Simulation summary

[r²SCAN+U] AlNiO6Te (Pc, no. 7): energy of formation = -1.74 eV/atom
[HSE06] Ho2O2Pb (Cmcm, no. 63): energy of formation = -2.71 eV/atom
[r²SCAN+rVV10] In5KS8 (C2/m, no. 12): energy of formation = -0.90 eV/atom
[r2SCAN] L12 GeMn3 (Pm-3m, no. 221): energy of formation = -0.13 eV/atom
[r2SCAN] Cr8Tc (R-3): energy of formation = 0.04 eV/atom
[r²SCAN+rVV10] Hf2O12P2S (Pc, no. 7): energy of formation = -2.76 eV/atom
[r²SCAN+rVV10] Lu6FeBi2 (P-62m): energy of formation = -0.45 eV/atom
[r²SCAN+U] Mo3O8Zn2 (P63mc, no. 186): energy of formation = -1.85 eV/atom
[r²SCAN+rVV10] MgRb2SnTe4 (I-42m, no. 121): energy of formation = -0.93 eV/atom
[r2SCAN] Ba2OTe (P4/nmm): energy of formation = -2.49 eV/atom
[PBEsol] zinc-blende AlAs: energy of formation = -0.44 eV/atom; vs expt.: formation enthalpy -116.3 kJ/mol (298.15 K)
[r2SCAN] AgCdGaTe3 (C222, no. 21): energy of formation = -0.40 eV/atom
[r2SCAN] PtSrZn (Pnma, no. 62): energy of formation = -0.77 eV/atom
[r²SCAN+rVV10] GeIn2MgN4 (Pmn21, no. 31): energy of formation = -0.46 eV/atom
[r2SCAN] Li4O6TeZn (C2, no. 5): energy of formation = -1.89 eV/atom
[r2SCAN] BaMg2S3 (Immm, no. 71): energy of formation = -1.90 eV/atom